Computed values

According to BEEF-vdW on rescaled rev-vdW-DF2 geometries, one Ga atom replacing one Al atom 5.3 Å under the Al-terminated (110) face of Al3Ta (remark: the same calculation in rev-vdW-DF2 missed its lab check on pure metals) has a substitution energy E_sub with GaH3 gas minus 3/2 H2 as the Ga reservoir and solid Al as the Al reservoir of -1.08 eV. According to r²SCAN+rVV10 on rescaled rev-vdW-DF2 geometries, Ru/Si-terminated RuSi(110) (CsCl structure) with one Si atom at a depth of 4.2 Å replaced by Sn (remark: the same calculation in rev-vdW-DF2 missed its lab check on pure metals) has a substitutional energy of Sn at the Si site (reference states: crystalline α-Sn and Si) of 2.31 eV. According to rev-vdW-DF2, substitutional Sc at the Si site 2.5 Å below the Ni/Si-terminated NiSi(111) surface (b < a < c setting) (remark: this method missed its lab check on pure metals) has a substitution energy of Sc for Si relative to bulk Sc and bulk Si of -0.14 eV and an E_seg (vs. equivalent site 4.9 Å deep, negative when this site is preferred) of -0.19 eV. According to rev-vdW-DF2, P substituting for one Si atom in the outermost atomic layer of Si-terminated CoSi2(111) (remark: this method missed its lab check on pure metals; the thin clean slab is slightly more stable with its upper planes slid) has a substitution energy E_sub with PH3 gas minus 3/2 H2 as the P reservoir and solid Si as the Si reservoir of -0.93 eV and an E_seg (vs. equivalent site 6.1 Å deep, negative when this site is preferred) of -0.70 eV. At the r²SCAN+rVV10 on rescaled rev-vdW-DF2 geometries level, one N atom replacing one Si atom 1.9 Å under the Si-terminated (10-12) face of NbSi2 (N moves off-site on relaxation) (remark: the same calculation in rev-vdW-DF2 missed its lab check on pure metals) shows a substitution energy E_sub with NH3 gas minus 3/2 H2 as the N reservoir and solid Si as the Si reservoir of 2.14 eV and an E_seg (vs. equivalent site 4.1 Å deep, negative when this site is preferred) of -1.10 eV. According to BEEF-vdW on rescaled rev-vdW-DF2 geometries, F in place of one Mo atom 4.6 Å below the Mo(100) surface (F relaxes off the site) (remark: the same calculation in rev-vdW-DF2 missed its lab check on pure metals) has a ΔE for host + HF(g) → host with F replacing one Mo + ½ H2(g) + Mo(s) of 4.19 eV. According to BEEF-vdW on rescaled rev-vdW-DF2 geometries, a single Al-for-Ti substitution 1.3 Å deep in the Si-terminated C49-TiSi2(021) slab (axes a < c < b, Al relaxes off the site) (remark: the same calculation in rev-vdW-DF2 missed its lab check on pure metals; the real surface would probably be partly covered by its own adatoms) has a substitution energy of Al for Ti relative to bulk Al and bulk Ti of 2.28 eV. At the rev-vdW-DF2 level, Sn in place of one Ru atom 0.7 Å below the Ru(10-10) surface (Sn relaxes off the site) (remark: this method missed its lab check on pure metals) shows a substitutional energy of Sn at the Ru site (reference states: crystalline α-Sn and Ru) of -1.33 eV and an E_seg (vs. equivalent site 4.6 Å deep, negative when this site is preferred) of -2.16 eV. According to r2SCAN, Ru-for-Ta substitution in amorphous Ta50N32O18 (mean value over the sites sampled) (remark: not checked against measurements; a learned potential made the glass) has an E_sub (vs. bulk Ru and bulk Ta) of 1.06 eV. According to r²SCAN+rVV10 on rescaled rev-vdW-DF2 geometries, I substituting for one Al atom in the outermost atomic layer of Al-terminated RuAl(100) (remark: the same calculation in rev-vdW-DF2 missed its lab check on pure metals; metastable, as the impurity lies lower away from the site) has a ΔE for host + HI(g) → host with I replacing one Al + ½ H2(g) + Al(s) of 1.26 eV and an E_seg (vs. equivalent site 5.8 Å deep, negative when this site is preferred) of -1.98 eV. At the r²SCAN+rVV10 on rescaled rev-vdW-DF2 geometries level, Al in place of one Si atom in the top plane of the Si-terminated hexagonal MoSi2(10-11) surface (remark: the same calculation in rev-vdW-DF2 missed its lab check on pure metals) shows a substitution energy of Al for Si relative to bulk Al and bulk Si of 0.19 eV and an E_seg (vs. equivalent site 4.5 Å deep, negative when this site is preferred) of 0.14 eV. At the rev-vdW-DF2 level, substitutional Ga at the Ni site 2.1 Å below the Al/Ni-terminated NiAl(110) surface (remark: this method missed its lab check on pure metals) shows a formation energy of substitutional Ga on the Ni site relative to GaH3(g) − 3/2 H2(g) and ferromagnetic Ni(s) of -0.03 eV and an E_seg (vs. equivalent site 4.2 Å deep, negative when this site is preferred) of -0.46 eV. At the rev-vdW-DF2 level, Ti in place of one Cu atom 2.5 Å below the Cu(110) surface (remark: this method missed its lab check on pure metals) shows a substitution energy of Ti for Cu relative to bulk Ti and bulk Cu of -0.03 eV and an E_seg (vs. equivalent site 3.7 Å deep, negative when this site is preferred) of -0.25 eV. According to r²SCAN+rVV10 on rescaled rev-vdW-DF2 geometries, In in place of one W atom in the top plane of the W(110) surface (remark: the same calculation in rev-vdW-DF2 missed its lab check on pure metals) has a substitution energy E_sub with InH3 gas minus 3/2 H2 as the In reservoir and solid W as the W reservoir of -3.00 eV and an E_seg (vs. equivalent site 4.4 Å deep, negative when this site is preferred) of -2.83 eV. According to rev-vdW-DF2, the N_Rh defect 1.8 Å below the Rh(100) surface (N moves off-site on relaxation) (remark: this method missed its lab check on pure metals) has a substitution energy E_sub with NH3 gas minus 3/2 H2 as the N reservoir and solid Rh as the Rh reservoir of 1.51 eV and an E_seg (vs. equivalent site 3.7 Å deep, negative when this site is preferred) of -2.08 eV. At the BEEF-vdW on rescaled rev-vdW-DF2 geometries level, the Al3Sc(111) slab with one Ge atom substituted at the Al site 4.9 Å below its Al/Sc-terminated surface (remark: the same calculation in rev-vdW-DF2 missed its lab check on pure metals) shows a substitution energy of Ge for Al relative to bulk Ge and bulk Al of 0.12 eV. At the rev-vdW-DF2 level, the θ-CuAl2(001) slab with one Sb atom substituted at the Cu site 3.5 Å below its Al-terminated surface (remark: this method missed its lab check on pure metals) shows a substitution energy E_sub with SbH3 gas minus 3/2 H2 as the Sb reservoir and solid Cu as the Cu reservoir of 0.73 eV. According to rev-vdW-DF2, Ru in place of one Al atom 4.1 Å below the Al/Co-terminated CoAl(110) surface (remark: this method missed its lab check on pure metals; magnetic, but relaxed without spin) has a substitution energy of Ru for Al relative to bulk Ru and bulk Al of 2.63 eV. According to BEEF-vdW on rescaled rev-vdW-DF2 geometries, S_W in WSi2(112) (tetragonal, Si-terminated, site depth 5.1 Å) (S moves off-site on relaxation) (remark: the same calculation in rev-vdW-DF2 missed its lab check on pure metals) has a S-for-W substitutional energy with μ(S) = E(H2S, gas) − E(H2, gas) and μ(W) = E(solid W) per atom of 4.43 eV. At the rev-vdW-DF2 level, Hf in place of one Pt atom 2.3 Å below the Pt(111) surface (remark: this method missed its lab check on pure metals) shows a substitution energy of Hf for Pt relative to bulk Hf and bulk Pt of -5.04 eV and an E_seg (vs. equivalent site 4.6 Å deep, negative when this site is preferred) of -0.43 eV. At the r²SCAN+rVV10 on rescaled rev-vdW-DF2 geometries level, substitutional Hf at a lattice site 4.6 Å below the stepped Ir(211) surface (remark: the same calculation in rev-vdW-DF2 missed its lab check on pure metals) shows a substitution energy of Hf for Ir relative to bulk Hf and bulk Ir of -2.45 eV. At the rev-vdW-DF2 level, B in place of one Al atom in the top plane of the Al-terminated γ-TiAl(110) surface (indices of the four-atom cell) (remark: this method missed its lab check on pure metals) shows a substitution energy E_sub with BH3 gas minus 3/2 H2 as the B reservoir and solid Al as the Al reservoir of -0.04 eV and an E_seg (vs. equivalent site 5.5 Å deep, negative when this site is preferred) of -0.51 eV. According to r²SCAN+rVV10 on rescaled rev-vdW-DF2 geometries, substitutional Zn at a top-layer Si site of Co/Si-terminated CoSi(100) (remark: the same calculation in rev-vdW-DF2 missed its lab check on pure metals; the slab may have a lower magnetic state; the clean slab may be magnetic) has a substitution energy of Zn for Si relative to bulk Zn and bulk Si of 1.08 eV. At the rev-vdW-DF2 level, P in place of one Ni atom in the top plane of the ferromagnetic Ni(111) surface (remark: this method missed its lab check on pure metals) shows a formation energy of substitutional P on the Ni site relative to PH3(g) − 3/2 H2(g) and ferromagnetic Ni(s) of -2.13 eV and an E_seg (vs. equivalent site 4.0 Å deep, negative when this site is preferred) of -0.86 eV. At the rev-vdW-DF2 level, B in place of one Rh atom 2.3 Å below the Al/Rh-terminated RhAl(110) surface (B relaxes off the site) (remark: this method missed its lab check on pure metals) shows a substitution energy E_sub with BH3 gas minus 3/2 H2 as the B reservoir and solid Rh as the Rh reservoir of 2.26 eV and an E_seg (vs. equivalent site 4.3 Å deep, negative when this site is preferred) of -1.14 eV. At the rev-vdW-DF2 level, Ga replacing one Ni atom at a depth of 4.4 Å in Ni-terminated δ-Ni2Si(100) (b < a < c setting) (remark: this method missed its lab check on pure metals; the clean slab may be magnetic) shows a formation energy of substitutional Ga on the Ni site relative to GaH3(g) − 3/2 H2(g) and ferromagnetic Ni(s) of -0.07 eV. According to RPBE on rescaled rev-vdW-DF2 geometries, W-doped Al(111) (one substitutional W in the topmost layer) (remark: the same calculation in rev-vdW-DF2 missed its lab check on pure metals) has a substitution energy of W for Al relative to bulk W and bulk Al of 0.47 eV and an E_seg (vs. equivalent site 4.7 Å deep, negative when this site is preferred) of 0.82 eV. According to r²SCAN+rVV10 on rescaled rev-vdW-DF2 geometries, a single F-for-Ta substitution 0.9 Å deep in the N-terminated ε-TaN(10-11) slab (F moves off-site on relaxation) (remark: the same calculation in rev-vdW-DF2 missed its lab check on pure metals; metastable, as the impurity lies over 1 eV lower away from the site) has a ΔE for host + HF(g) → host with F replacing one Ta + ½ H2(g) + Ta(s) of 1.63 eV and an E_seg (vs. equivalent site 3.3 Å deep, negative when this site is preferred) of -2.73 eV. At the RPBE on rescaled rev-vdW-DF2 geometries level, F substituting for one Si atom in the outermost atomic layer of Si-terminated IrSi(011) (indexed with b < a < c, F off-site after relaxation) (remark: the same calculation in rev-vdW-DF2 missed its lab check on pure metals; metastable, as a structure with a displaced host atom lies lower) shows a ΔE for host + HF(g) → host with F replacing one Si + ½ H2(g) + Si(s) of 2.67 eV and an E_seg (vs. equivalent site 4.5 Å deep, negative when this site is preferred) of -1.99 eV. According to rev-vdW-DF2, the Ag_Pd defect 3.9 Å below the Pd(100) surface (remark: this method missed its lab check on pure metals) has a substitution energy of Ag for Pd relative to bulk Ag and bulk Pd of -0.01 eV. At the r²SCAN+rVV10 on rescaled rev-vdW-DF2 geometries level, one N atom replacing one Al atom 4.0 Å under the Al-terminated (110) face of Al3Ti (N moves off-site on relaxation) (remark: the same calculation in rev-vdW-DF2 missed its lab check on pure metals) shows a substitution energy E_sub with NH3 gas minus 3/2 H2 as the N reservoir and solid Al as the Al reservoir of 1.30 eV. At the r2SCAN level, Na-for-Ta substitution in amorphous Ta50N32O18 (mean value over the sites sampled) (remark: not checked against measurements; a learned potential made the glass) shows an E_sub (vs. bulk Na and bulk Ta) of 1.05 eV.